Simulation summary

- a-InGaZnO4 at a low density of 5.24 g/cm³, O atom (bonded to 1 In, 1 Ga and 1 Zn at 1.84 to 2.08 Å), non-defective cell, melt-quench realization 8: LAK on r2SCAN geometries (remark: such values missed their lab check; a learned potential made the glass) quadrupole coupling C_Q of ¹⁷O 4.89 MHz
- wurtzite GaN, Ge atom occupying a N lattice site, charge +1, spin 1, about C3v symmetry, nucleus: Ga with 4 N at 1.94 to 1.97 Å, 3.69 Å from the atom with the most spin, mean of 6 alike: PBEsol on HSE06 geometries quadrupole coupling eQVzz/h of ⁶⁹Ga 7.73 MHz, net spin on the atom (in its Voronoi cell) 0.000 electrons
- AlMe2Cl adsorbed on bare Ru(0001), coverage 0.99 per nm², intact: rev-vdW-DF2 (remark: at best metastable, as a reacted form is lower in r2SCAN+rVV10) shortest bond from adsorbate Al to surface Ru 2.53 Å
- OsSi in No. 221, interstitial Si, lowest-energy non-dumbbell interstitial found, in an open site: r2SCAN + dilute-defect thermodynamics with r2SCAN vibrations (remark: not checked against measurements; uses lower magnetic states in which it wasn't relaxed) log10 of the equilibrium concentration per lattice site at 400 °C (stoichiometric crystal) -49.1, log10 of the equilibrium concentration per lattice site at 400 °C (0.2 at.% excess Os) -53.2, log10 of the equilibrium concentration per lattice site at 400 °C (0.2 at.% excess Si) -45.0
- Ge DB (back bonds: 2 Ge, 1 O) + F near the Al2O3/Ge(001) interface, 0.8 Å into the germanium from its upper (001) interface with Al2O3 (interface 1): DFT-r2SCAN (remark: one site in one model; the site was built around H, so may be tight; a lower structure may be missing; the passivant also bonds to other atoms; not checked against measurements) binding energy (positive if bound) relative to interstitial F 7.1 Å into the Ge (Fermi level at the VBM of Ge) 2.28 eV, binding energy (positive if bound) relative to interstitial F 7.1 Å into the Ge (Fermi level at mid-gap of Ge) 2.02 eV, binding energy (positive if bound) relative to interstitial F 7.1 Å into the Ge (Fermi level at the CBM of Ge) 1.75 eV
- nitrided SiO2 layer on (001)-oriented Si, Si atom (bonded to 1 H at 1.50 Å, 1 N at 1.75 Å and 2 Si at 2.33 to 2.35 Å; bonded to the added H; 1.3 Å into the Si from the interface) at a regular Si-Si bond with added 2 H (charge 0; 1.3 Å into the Si from the interface) in a stack: HSE06 ΔSCF (remark: atoms' shifts narrowly missed their lab check; one small model of the interface; the frozen core made Si's shifts 12% too large in test molecules) core-level Si 2p binding-energy shift (relative to the same atom without the defect) -0.01 eV
- gas-phase reaction CH2CHCHCHCCH → CH2CHCHCCCH + H: ωB97M(2)//PBE0-D3(BJ) (remark: not checked against measurements) reaction enthalpy at 298 K 432.3 kJ/mol
- subsurface F_i beneath Ni/Si-terminated NiSi(111), axes b < a < c, the most weakly bound atom of an adsorbed layer of 10.4 F atoms/nm² (8 per cell), with the others left on the surface, most stable site up to 2.15 Å deep: BEEF-vdW on rescaled rev-vdW-DF2 geometries (remark: the same calculation in rev-vdW-DF2 missed its lab check on pure metals; metastable, as a structure with another adatom moved lies lower; reference state: metastable, as a structure with a displaced host atom lies lower) energy relative to F on the surface 3.12 eV
- the gas-phase dissociation Hf(OtBu)2 → Hf(OtBu) + OtBu: B2GP-PLYP-D3(BJ)//ωB97X-D3(BJ) (remark: not checked against measurements) bond dissociation energy at 0 K 5.50 eV
- single gas-phase pair of neutral Fe and Zr atoms, lowest-energy state found, with respect to the isolated atoms: scalar-relativistic r2SCAN (remark: not checked against measurements) interaction energy (0.6 Å apart) 944.8 eV, interaction energy (0.7 Å apart) 526.3 eV, interaction energy (0.8 Å apart) 289.1 eV
- methylated amorphous SiO2 (a model of SiOCH), with 2.8 Si-CH3 and 1.4 OH per nm², reaction O-H* + Ru(EtCp)(dmpd) → O-Ru(EtCp)* + Hdmpd (Ru(EtCp)(dmpd) = (2,4-dimethylpentadienyl)(ethylcyclopentadienyl)ruthenium) at a full inhibitor layer of (dimethylamino)trimethylsilane (bound by SiMe3(NMe2) + H* → SiC3H9* + C2H7N; 0.7 per nm²), 1.45 nm² cell, gas at 10 Pa: transition-state theory on r2SCAN+rVV10 (remark: not checked against measurements; from a constrained structure, not a true saddle; one patch of a glass that a learned potential made; the slab may have a lower form; the top may be a constrained point on the way into the layer; with estimated vibrations) Arrhenius activation energy of the reaction from the adsorbed state (250 °C) 1.75 eV, log10 of the prefactor of the reaction from the adsorbed state in s⁻¹ (250 °C) 13.7, log10 of the rate constant of the reaction from the adsorbed state in s⁻¹ (250 °C) -3.1, log10 of the reverse rate constant in s⁻¹ (250 °C) 4.7, log10 of the reaction probability per collision (250 °C) -16.6
- non-crystalline Ga2O3, Ga atom (with a share of the trapped electrons; neighbours O at 1.81, 1.91 and 1.96 Å; nearest metal Ga at 2.48 Å; 1.55 Å from the defect) at an O vacancy (charge 0; the missing O was bonded to 4 Ga; nearest metals Ga at 1.5 Å, Ga at 1.8 Å, Ga at 2.3 Å, Ga at 2.3 Å and Ga at 3.4 Å): HSE06 ΔSCF on r2SCAN geometries (remark: not checked against measurements; a learned potential made the glass) core-level Ga 2p binding-energy shift (relative to its element's mean in the defect-free film) -0.89 eV
- clean (110)-oriented GaSb surface, reaction Al (adatom) + Ga (top layer) → Al (top layer) + Ga (adatom) (an adatom's exchange into the top layer), 1.58 nm² supercell: r2SCAN+rVV10 (remark: not checked against measurements; its electronic state is in doubt) activation barrier 0.76 eV, reverse barrier (from an intermediate) 1.11 eV
- Zn atom dissolved interstitially in amorphous Al3O3N, charge state +2, averaged over the lowest-energy site in each cell: DFT-r2SCAN (remark: this method missed its lab check; a learned potential made the glass) distance from Zn to its nearest atom 1.94 Å
- (010) 180° DW in polar Pca21-phase ZrO2, with the tetragonal pattern reversed and the polar layers shifted by half a cell: HSE06 on r2SCAN+rVV10 geometries (remark: not checked against measurements) wall energy 235.5 mJ/m², barrier for the whole wall to move one step (with oxygen staying in its cation tetrahedron) 433.7 mJ/m²
- dissociative electron attachment to gas-phase RuBr(CO)4 yielding Ru(CO)4⁻ + Br: B2GP-PLYP-D3(BJ)//ωB97X-D3(BJ) (remark: not checked against measurements) thermochemical threshold energy at 0 K 0.25 eV